Computed values

Q: What does r2SCAN give for ZnGaPS (R3m)?
A: The lowest optical phonon at the zone centre (negative if imaginary) is 77.89 cm⁻¹, the mean electronic relative permittivity is 7.245, the mean lattice thermal conductivity at 300 K is 31.57 W/(m K), the lattice thermal conductivity across the c axis at 300 K is 30.56 W/(m K), the mean lattice thermal conductivity at 300 K with a single isotope of each element is 33.07 W/(m K) and the long-wavelength refractive index (mean over directions) is 2.692.

Task: estimate the rev-vdW-DF2 result for Sn5Ge2Si3 (Imm2).
Answer: density of states within about 0.2 eV of the Fermi level 0.117 states/eV per atom

Task: estimate the HSE06 result for CuGa2AsS2 (I-4m2).
Answer: computed band gap 1.14 eV

Q: What does rVV10 give for Zr3S2Se4 (P3m1) (remark: without LO-TO splitting)?
A: The highest zone-center phonon is 304 cm-1.

Task: estimate the optB86b-vdW result for the Zr-Cr-Zn compound Zr₂CrZn₃ (R-3m, no. 166).
Answer: magnetic moment 0.00 μB/atom

Task: estimate the PBEsol+D3(BJ)-ATM result for the potassium yttrium scandium telluride K₂YScTe₄ (P2/m, no. 10).
Answer: elastic Debye temperature 223.0 K

Q: What does r2SCAN give for the Ta-Ni-Al compound TaNiAl (Imma, no. 74)?
A: The density is 10.68 g/cm³, the mean distance to the nearest neighbour is 2.571 Å, the lattice constant a is 4.851 Å, the lattice constant b is 4.992 Å, the lattice constant c is 6.847 Å and the mean distance from the Ni site to its 6 nearest neighbours is 2.436 Å.

Task: estimate the PBEsol result for Sn₄ZnPbS₂Te₄ (Cm, no. 8).
Answer: formation energy -0.33 eV/atom